Compound & System & Functional & Remark & Result \\
\hline
hydroxylated hexagonal La2O3(0001), with 10.0 OH per nm² & Cl atom (in Cl3Zr; bonded to Zr) of the adsorbed product of the step O-H* + ZrCl4 → O-ZrCl3* + HCl, coverage 0.83 per nm² & PBEsol ΔSCF on r2SCAN+rVV10 geometries & its lab check passed, but had no case like this; one of several forms of this termination; the surface is metastable, as it has a lower form; the product may have lower forms; a little less sure, as it converged slowly & Cl 2p3/2 binding energy (referenced to the vacuum level of the adsorbate-free surface, calibrated to one measured line) 201.93 eV \\
HfO2(-111) (monoclinic, hydroxylated, 2.3 terminal OH + 2.3 bridging OH + 2.3 H2O per nm²) & Cl atom (bonded to Hf of the surface; accepting 3 H bonds from O) of reacted HCl (split into Cl (on Hf) and H (on O)), surface concentration Γ = 0.76 nm⁻² & HSE06 ΔSCF on r2SCAN+rVV10 geometries & its lab check passed, but had no case like this; other products may be lower & Cl 2p3/2 binding energy (referenced to the vacuum level of the adsorbate-free surface, calibrated to one measured line) 203.36 eV \\
Ir(111) with one fcc-bound O atom per four top-layer Ir atoms (2×2 periodicity) & Cl atom (in Cl4Nb; bonded to Nb, and to Ir of the surface; Cl-Nb 2.52 Å, Cl-surface Ir 2.42 Å; one of 2 alike) of reacted NbCl5 (split into Cl4Nb (on Ir and O) and Cl (on Ir)), surface concentration Γ = 0.98 nm⁻² & r2SCAN ΔSCF on r2SCAN+rVV10 geometries & its lab check passed, but had no case like this; other products may be lower & Cl 2p3/2 core-level binding energy relative to E_F (calibrated against one experimental peak) 198.07 eV \\
(0001) face of ruthenium with 25% of its hcp hollows filled by oxygen in a 2×2 superstructure & Cl atom (bonded to W, and to Ru of the surface; one of 2 alike) of intact adsorbed WCl5, surface concentration Γ = 0.99 nm⁻² & RPBE ΔSCF on r2SCAN+rVV10 geometries & its lab check passed, but had no case like this & Cl 2p3/2 core-level binding energy relative to E_F (calibrated against one experimental peak) 198.58 eV \\
bare Co(0001) & Cl atom (bonded to Ta, and to Co of the surface; one of 2 alike) of intact adsorbed TaCl5, coverage 1.19 per nm² & r2SCAN ΔSCF on r2SCAN+rVV10 geometries & its lab check passed, but had no case like this & Cl 2p3/2 core-level binding energy relative to E_F (calibrated against one experimental peak) 198.77 eV \\
SiO2(101) (α-cristobalite, single SiOH: 4.9 nm⁻²) & Cl atom (in ClH3NSi; bonded to Si) of the adsorbed product of the step O-SiHCl2* + NH3 → O-SiHCl(NH2)* + HCl (earlier: SiHCl3 binds at O-H and loses Cl as HCl), surface concentration Γ = 0.61 nm⁻² & PBEsol ΔSCF on r2SCAN+rVV10 geometries & its lab check passed, but had no case like this; the product may have lower forms & Cl 2p3/2 binding energy (referenced to the vacuum level of the adsorbate-free surface, calibrated to one measured line) 205.97 eV \\
pristine TiN(100) & Cl atom (bonded to Ti of the surface; one of 2 alike) of reacted WCl6 (split into Cl4W (on N and Ti) and 2 × Cl (on Ti)), surface concentration Γ = 0.86 nm⁻² & PBEsol ΔSCF on r2SCAN+rVV10 geometries & its lab check passed, but had no case like this; other products may be lower & Cl 2p3/2 core-level binding energy relative to E_F (calibrated against one experimental peak) 197.82 eV \\
β-Si3N4(10-10) termination carrying 4.5 NH2 + 4.5 NH per nm² & Cl atom (bonded to Si; one of 2 alike) of intact adsorbed SiH2Cl2, surface concentration Γ = 0.76 nm⁻² & HSE06 ΔSCF on r2SCAN+rVV10 geometries & its lab check passed, but had no case like this & Cl 2p3/2 binding energy (referenced to the vacuum level of the adsorbate-free surface, calibrated to one measured line) 202.15 eV \\
AlN(10-10) with 1 ML of OH on Al and 1 ML of H on N (1 ML = one per top-layer atom of that element) & Cl atom (in Cl5Si2; bonded to Si; one of 5 alike) of the adsorbed product of the step O-H* + Si2Cl6 → O-Si(SiCl3)Cl2* + HCl (SiCl3 = trichlorosilyl), surface concentration Γ = 1.08 nm⁻² & PBEsol ΔSCF on r2SCAN+rVV10 geometries & its lab check passed, but had no case like this; the surface is metastable, as it has a lower form; the product may have lower forms & Cl 2p3/2 binding energy (referenced to the vacuum level of the adsorbate-free surface, calibrated to one measured line) 204.74 eV \\